With DFT (r2SCAN), we obtain for monoclinic CuIrS2 [P2_1/m] an average distance from Ir to its 6 nearest neighbors of 2.375 angstrom.